Calculations on a Cu dopant on a Pd site (13-fold site) in Pd3B (#62) (1-in-24 replacement) with r²SCAN yield a ΔE_sub of 0.41 eV.
Calculations on Bi substituting for Se in Hg2Zn2S3Se (Cm) (1 in 4) with HSE06 (remark: doubtful: it includes the strain energy of another functional's geometry) yield a ΔE_sub of 2.83 eV.
With OFR2, we obtain for an As dopant on a Te site (site 2 of 2) in NbWSe3Te (#156) (1-in-6 replacement) (remark: doubtful: it includes the strain energy of another functional's geometry) a ΔE_sub of 0.70 eV.
With PBEsol, we obtain for a Cl dopant on a S site in PtPS (#198) (1-in-16 replacement) a ΔE_sub of 1.05 eV.
Calculations on a Na dopant on a Ti site in C11b Ti2Pd (1-in-18 replacement) with PBEsol (remark: doubtful) yield a ΔE_sub of 2.80 eV.
Calculations on an In dopant on a Sn site in Pd9Ag2Sn (#123) (1-in-4 replacement) with HSE06 yield a ΔE_sub of 0.20 eV.
Calculations on a Sc dopant on a Lu site in LuVO4 (#15) (1-in-4 replacement) with rSCAN (remark: doubtful: it includes the strain energy of another functional's geometry) yield a ΔE_sub of 0.79 eV.
With TPSS, we obtain for Ta substituting for Y in CaYPd4Al2 (P-6m2) (1 in 4) (remark: doubtful: it includes the strain energy of another functional's geometry) a ΔE_sub of 2.37 eV.
With MACE-MPA-0 (machine-learned potential), we obtain for a Zn dopant on a Pt site in La2Pt2Pd4B (#139) (1-in-8 replacement) a ΔE_sub of 1.61 eV.
Calculations on a Pb dopant on a Mo site in TiWMo2Co12 (#187) (1-in-6 replacement) with HSE06 yield a ΔE_sub of 2.02 eV.
With r²SCAN, we obtain for a Co dopant on a Ga site in L12 Fe3Ga (1-in-8 replacement) a ΔE_sub of 1.07 eV.
Calculations on a Zn dopant on a Cu site in Hf2CuAs4 (#115) (1-in-4 replacement) with HSE06 (remark: doubtful) yield a ΔE_sub of 0.25 eV.
With r²SCAN, we obtain for Pb substituting for Sn in BaLa2SnO6 (P21/c) (1 in 4) a ΔE_sub of 2.67 eV.
Calculations on a Te dopant on a Ge site (site 2 of 3) in CaGeO3 wollastonite (1-in-6 replacement) with BEEF-vdW (remark: doubtful: it includes the strain energy of another functional's geometry) yield a ΔE_sub of 2.68 eV.
Calculations on a Mg dopant on an Al site (site 3 of 3) in In2Ga2Al3As7 (#8) (1-in-9 replacement) with r²SCAN yield a ΔE_sub of 0.64 eV.
With PBEsol, we obtain for a Bi dopant on a Ta site in wolframite-type ScTaO4 (#13) (1-in-4 replacement) a ΔE_sub of 7.59 eV.